r2SCAN+rVV10 run on a free-standing (100) film of 6 cation layers cut from polar orthorhombic (Pca21) Hf0.5Zr0.5O2, polar axis c, Hf and Zr in alternate planes, with 1 × (O replaced by 2 F) on each face per 26 Å² cell (remark: not checked against measurements) finished: longitudinal surface stress along the 5.04 Å edge of the surface cell (negative if compressive) = 0.02 N/m, tension-positive surface stress at right angles to the cell's 5.04 Å side = -0.61 N/m, shear surface stress along the 5.04 Å cell edge (absolute value) = 1.76 N/m
r2SCAN+rVV10 run on unsupported (112) nanosheet comprising 8 cationic layers of t-HfO2 (P42/nmc), top and bottom surfaces each with 1 NH3 added per 36 Å², Miller indices of the 3.6 × 3.6 × 5.2 Å cell (remark: not checked against measurements; it may have no barrier to the lower form; only metastable) finished: longitudinal surface stress along the 5.04 Å edge of the surface cell (negative if compressive) = -2.16 N/m, tension-positive surface stress at right angles to the cell's 5.04 Å side = 3.13 N/m, shear surface stress along the 5.04 Å cell edge (absolute value) = 0.62 N/m